DFT results

| Formula | Case | Theory | ZPVE correction to the activation barrier from the adsorbed state [eV] | ZPE correction to the transition-state energy (vs. separated reactants) [eV] | ΔZPE of adsorption before reaction [eV] | Zero-point energy correction to the reaction energy, from separated reactants to product [eV] |
|---|---|---|---|---|---|---|
| Si(111), with one H on each top Si atom | etch step (*Si)3SiH + NH3(g) → (*Si)2SiH(NH2) + *SiH (NH3 breaking the Si-Si back bond), 1.15 nm² cell | r2SCAN+rVV10 | -0.09 | -0.06 | 0.03 | -0.03 |